Simulation summary

Q: What does DFT-PBEsol give for orthorhombic Fe2PtPd in No. 47 (in the unit cell of Fe2PtNi)?
A: The mean distance to the nearest neighbour is 2.573 Å and the mean distance from the Pd site to its 12 nearest neighbours is 2.581 Å.

Q: What does DFT-PBE give for a 2D slab of InGaS2?
A: The mean distance to the nearest neighbour is 2.460 Å, the height between the outermost atoms is 4.941 Å, the lattice constant a is 3.769 Å and the mean distance from the S site to its 3 nearest neighbours is 2.460 Å.

Q: What does rVV10 give for VSnTe4 in P2/m (on the lattice of VPtTe4)?
A: The mean distance to the nearest neighbour is 2.745 Å and the mean distance from the Sn site to its 6 nearest neighbours is 2.953 Å.

Task: estimate the DFT-PBEsol result for orthorhombic SnSi9 in No. 44 (in the unit cell of GeSi9).
Answer: mean distance to the nearest neighbour 2.335 Å and mean distance from the Sn site to its 4 nearest neighbours 2.519 Å

Task: estimate the DFT-PBEsol result for a sheet of SnSSe (-1.6% biaxial strain in its plane).
Answer: mean distance to the nearest neighbour 2.607 Å, height between the outermost atoms 3.101 Å, shortest distance from S to its first shell of neighbours 2.577 Å and longest distance from S to its first shell of neighbours 2.577 Å

Q: What does DFT-PBE give for tetragonal Hf3ZrO8 in No. 115 (uniaxially strained by +1.5% along [100], zero transverse strain)?
A: The mean distance to the nearest neighbour is 2.072 Å, the shortest distance from Zr to its first shell of neighbours is 2.074 Å and the longest distance from Zr to its first shell of neighbours is 2.089 Å.

Task: estimate the DFT-PBE result for TaW2Mo2 in Fmm2 (+0.75% shear strain between [001] and [100]).
Answer: mean distance to the nearest neighbour 2.733 Å, shortest distance from W to its first shell of neighbours 2.731 Å and longest distance from W to its first shell of neighbours 3.248 Å

Q: What does rev-vdW-DF2 give for SnGeBi2Te5 in R3m (-1.5% biaxial strain in the (0001) plane, other dimensions held)?
A: The mean distance to the nearest neighbour is 3.012 Å, the shortest distance from Ge to its first shell of neighbours is 2.856 Å and the longest distance from Ge to its first shell of neighbours is 3.206 Å.

Q: What does DFT-PBEsol give for cubic FeNi2O4 in No. 227 ((001)-plane biaxial strain: -2.25%, cell clamped out of plane) (remark: doubtful)?
A: The mean distance to the nearest neighbour is 1.809 Å, the shortest distance from Ni to its first shell of neighbours is 1.932 Å and the longest distance from Ni to its first shell of neighbours is 1.944 Å.

Task: estimate the DFT-PBEsol result for HgZnSSe in P3m1 (-3.6% biaxial strain in the (10-10) plane, other dimensions held).
Answer: mean distance to the nearest neighbour 2.402 Å, shortest distance from Se to its first shell of neighbours 2.384 Å and longest distance from Se to its first shell of neighbours 2.714 Å

Task: estimate the DFT-PBEsol result for a sheet of NbSnS2Se2.
Answer: mean distance to the nearest neighbour 2.523 Å, height between the outermost atoms 3.203 Å, lattice constant a 3.560 Å, lattice constant b 6.507 Å and mean distance from the Nb site to its 6 nearest neighbours 2.553 Å

Q: What does DFT-PBEsol give for sphalerite-type CdSe ((111)-plane biaxial strain: +1.5%, cell clamped out of plane)?
A: The mean distance to the nearest neighbour is 2.658 Å, the shortest distance from Cd to its first shell of neighbours is 2.658 Å and the longest distance from Cd to its first shell of neighbours is 2.665 Å.

Q: What does DFT-PBEsol give for MnFeCo in I4mm (+2% uniaxial strain along [100], other dimensions held)?
A: The mean distance to the nearest neighbour is 2.430 Å, the shortest distance from Co to its first shell of neighbours is 2.421 Å and the longest distance from Co to its first shell of neighbours is 2.449 Å.

Q: What does DFT-PBE give for orthorhombic Fe9Pt2Ge in No. 65 (uniaxially strained by -1.5% along [100], zero transverse strain)?
A: The mean distance to the nearest neighbour is 2.554 Å, the shortest distance from Pt to its first shell of neighbours is 2.569 Å and the longest distance from Pt to its first shell of neighbours is 2.657 Å.

Q: What does DFT-PBEsol give for a sheet of GaSe (-0.8% biaxial strain in its plane)?
A: The mean distance to the nearest neighbour is 2.451 Å, the height between the outermost atoms is 4.838 Å, the shortest distance from Se to its first shell of neighbours is 2.461 Å and the longest distance from Se to its first shell of neighbours is 2.461 Å.

Task: estimate the DFT-r2SCAN result for La2GeSiO7 in Cm (on the lattice of In2GeSiO7).
Answer: mean distance to the nearest neighbour 1.770 Å and mean distance from the La site to its 6 nearest neighbours 2.358 Å